transition-state theory on r²SCAN+rVV10 run on a-SiO₂ with a surface OH coverage of 4.1 per nm², reaction OH* + CF3C2H4SH → C3H4F3S* + H2O, at a gas pressure of 10 Pa, in a 1.45 nm² simulation cell (remark: this method missed its lab check on sticking probabilities; an unconfirmed saddle; one patch of a glass that a learned potential made; the slab has a lower form; with estimated vibrations) finished: log10(net TOF / s⁻¹) at 150 °C, without competing reactions = -10.0, log10(net TOF / s⁻¹) at 250 °C, without competing reactions = -8.4, log10(net TOF / s⁻¹) at 350 °C, without competing reactions = -7.2, log10(net TOF / s⁻¹) at 450 °C, without competing reactions = -6.4
transition-state theory on rev-vdW-DF2//r²SCAN+rVV10 run on clean W(110), reaction [C4H10N]* + MoCl5 → Cl* + [C4H10N]MoCl4* at a full inhibitor layer of butylamine (bound by BuNH2 → C4H10N* + ½ H2; 6.1 per nm²), less one molecule per cell,, at a gas pressure of 10 Pa, in a 1.48 nm² simulation cell (remark: not checked against measurements; from a constrained structure, not a true saddle; the adsorbed precursor is ionized, so this holds only at about one per cell; the rate leaves out the wait in a deeper state, so may be far too fast; the top may be a constrained point on the way into the layer; with estimated vibrations) finished: log10(net TOF / s⁻¹) at 250 °C, without competing reactions = 2.7, log10(net TOF / s⁻¹) at 400 °C, without competing reactions = 2.2, log10(net TOF / s⁻¹) at 550 °C, without competing reactions = 1.4
transition-state theory on optB88-vdW//r²SCAN+rVV10 run on amorphous Si3N4 with 4.3 NH2 and 4.3 NH per nm², reaction N-H* + HfCp(NMe2)3 → N-Hf(C5H5)(NMe2)2* + HNMe2 (HfCp(NMe2)3 = (cyclopentadienyl)tris(dimethylamido)hafnium) at a full inhibitor layer of CF3COOH (bound by CF3COOH + NH2* → C2O2F3* + NH3; 3.4 per nm²), less one molecule per cell,, 1.16 nm² cell, gas at 10 Pa (remark: not checked against measurements; an unconfirmed saddle; its edge-sharing tetrahedra may be unusually reactive; one patch of a glass that a learned potential made; the slab has a lower form; with estimated vibrations) finished: log10(net TOF / s⁻¹) at 150 °C, without competing reactions = -11.0, log10(net TOF / s⁻¹) at 250 °C, without competing reactions = -10.1, log10(net TOF / s⁻¹) at 350 °C, without competing reactions = -9.5
transition-state theory on rev-vdW-DF2//r²SCAN+rVV10 run on TiN(111) capped with a complete NH layer in place of the next N layer, reaction N-H* + MoCl5 → N-MoCl4* + HCl, at a gas pressure of 10 Pa, in a 0.93 nm² simulation cell (remark: this method missed its lab check on sticking probabilities; a lower path may exist; crowded by its periodic images; the adsorbed molecule is an ion) finished: log10(net TOF / s⁻¹) at 150 °C, without competing reactions = -5.6, log10(net TOF / s⁻¹) at 250 °C, without competing reactions = -2.3, log10(net TOF / s⁻¹) at 350 °C, without competing reactions = 0.0, log10(net TOF / s⁻¹) at 450 °C, without competing reactions = 1.1
transition-state theory on rev-vdW-DF2//r²SCAN+rVV10 run on a-MoO₃ surface (4.1 OH nm⁻²) representing the native oxide of molybdenum, reaction [C4H9S]* + MoCl5 → Cl* + [C4H9S]MoCl4 at a full inhibitor layer of butanethiol (bound by BuSH + OH* → C4H9S* + H2O; 4.1 per nm²), at a gas pressure of 10 Pa, in a 1.46 nm² simulation cell (remark: not checked against measurements; a lower path may exist; from a constrained structure, not a true saddle; one patch of a glass that a learned potential made; with estimated vibrations) finished: log10(net TOF / s⁻¹) at 250 °C, without competing reactions = -8.4, log10(net TOF / s⁻¹) at 400 °C, without competing reactions = -6.7, log10(net TOF / s⁻¹) at 550 °C, without competing reactions = -5.5
transition-state theory on rev-vdW-DF2//r²SCAN+rVV10 run on clean Cu(111), reaction Hf(NMe2)4 → Hf(NMe2)3* + NMe2* (Hf(NMe2)4 = tetrakis(dimethylamido)hafnium) at a full inhibitor layer of acetic acid (bound by AcOH → C2H3O2* + ½ H2; 6.7 per nm²), less one molecule per cell,, at a gas pressure of 10 Pa, in a 1.48 nm² simulation cell (remark: not checked against measurements; the inhibitors move aside, over an unknown barrier; the product can fall back, so it assumes a further step that takes 1 s; with estimated vibrations) finished: log10(net TOF / s⁻¹) at 150 °C, without competing reactions = -18.0, log10(net TOF / s⁻¹) at 250 °C, without competing reactions = -18.1, log10(net TOF / s⁻¹) at 350 °C, without competing reactions = -18.2
transition-state theory on rev-vdW-DF2//r²SCAN+rVV10 run on a-Al₂O₃ with a surface OH coverage of 7.2 per nm², reaction OH* + EtSH → SEt* + H2O (EtSH = ethanethiol), at a gas pressure of 10 Pa, in a 1.11 nm² simulation cell (remark: this method missed its lab check on sticking probabilities; an unconfirmed saddle; one patch of a glass that a learned potential made; other bonds change too; the slab has a lower form; with estimated vibrations) finished: log10(net TOF / s⁻¹) at 150 °C, without competing reactions = -8.9, log10(net TOF / s⁻¹) at 250 °C, without competing reactions = -6.6, log10(net TOF / s⁻¹) at 350 °C, without competing reactions = -5.0, log10(net TOF / s⁻¹) at 450 °C, without competing reactions = -3.9
transition-state theory on r²SCAN+rVV10 run on a-HfO₂ with a surface OH coverage of 6.7 per nm², reaction [C6H5N]H* + Hf(NMe2)4 → [C6H5N]Hf(NMe2)3* + HNMe2 (Hf(NMe2)4 = tetrakis(dimethylamido)hafnium) at a full inhibitor layer of aniline (bound by aniline + OH* → C6H6N* + H2O; 4.2 per nm²), less one molecule per cell,, at a gas pressure of 10 Pa, in a 1.19 nm² simulation cell (remark: not checked against measurements; one patch of a glass that a learned potential made; with estimated vibrations) finished: log10(net TOF / s⁻¹) at 150 °C, without competing reactions = -11.2, log10(net TOF / s⁻¹) at 250 °C, without competing reactions = -10.2, log10(net TOF / s⁻¹) at 350 °C, without competing reactions = -9.5
transition-state theory on optB88-vdW//r²SCAN+rVV10 run on clean Ru(0001), reaction C4H7O2* → C4H7O* + O* at a full inhibitor layer of butanoic acid (bound by nPrCOOH → C4H7O2* + ½ H2; 6.3 per nm²), slab cell with a surface area of 1.57 nm² (remark: r2SCAN+rVV10 missed its lab check on layers' densities and losses; faster ways of decomposing weren't searched; the product can fall back, so it assumes a further step that takes 1 s; the products may lie far above their lowest places) finished: log10(net TOF / s⁻¹) at 150 °C, without competing reactions = -12.3, log10(net TOF / s⁻¹) at 250 °C, without competing reactions = -10.0, log10(net TOF / s⁻¹) at 350 °C, without competing reactions = -8.4, log10(net TOF / s⁻¹) at 450 °C, without competing reactions = -7.2
transition-state theory on rev-vdW-DF2//r²SCAN+rVV10 run on a-TiO₂ with a surface OH coverage of 4.1 per nm², reaction Hf(OtBu)4 → Hf(OtBu)3* + OtBu* (Hf(OtBu)4 = tetrakis(tert-butoxo)hafnium), at a gas pressure of 10 Pa, in a 1.46 nm² simulation cell (remark: this method missed its lab check on sticking probabilities; crowded by its periodic images; one patch of a glass that a learned potential made; the product can fall back, so it assumes a further step that takes 1 s; the product is barely a minimum) finished: log10(net TOF / s⁻¹) at 150 °C, without competing reactions = -2.6, log10(net TOF / s⁻¹) at 250 °C, without competing reactions = -2.1, log10(net TOF / s⁻¹) at 350 °C, without competing reactions = -4.0, log10(net TOF / s⁻¹) at 450 °C, without competing reactions = -5.8
transition-state theory on optB88-vdW//r²SCAN+rVV10 run on clean Mo(110), reaction MoO2Cl2 → MoO2Cl* + Cl* at a full inhibitor layer of isopropanol (bound by iPrOH → C3H7O* + ½ H2; 3.9 per nm²), at a gas pressure of 10 Pa, in a 1.54 nm² simulation cell (remark: not checked against measurements; an upper limit; the inhibitors move aside, over an unknown barrier; with estimated vibrations) finished: log10(net TOF / s⁻¹) at 250 °C, without competing reactions = 4.2, log10(net TOF / s⁻¹) at 400 °C, without competing reactions = 4.2, log10(net TOF / s⁻¹) at 550 °C, without competing reactions = 4.1
transition-state theory on rev-vdW-DF2//r²SCAN+rVV10 run on clean Pt(111), reaction Ru(tmm)(CO)3 → C7H5O3Ru* + H* (by C-H scission; Ru(tmm)(CO)3 = tricarbonyl(trimethylenemethane)ruthenium), at a gas pressure of 10 Pa, in a 1.07 nm² simulation cell (remark: this method missed its lab check on sticking probabilities; assumes that the H is carried off; its electronic state is in doubt; the adsorbed molecule has a nearly broken bond; with estimated vibrations) finished: log10(net TOF / s⁻¹) at 150 °C, without competing reactions = 2.6, log10(net TOF / s⁻¹) at 250 °C, without competing reactions = 4.0, log10(net TOF / s⁻¹) at 350 °C, without competing reactions = 4.1, log10(net TOF / s⁻¹) at 450 °C, without competing reactions = 4.1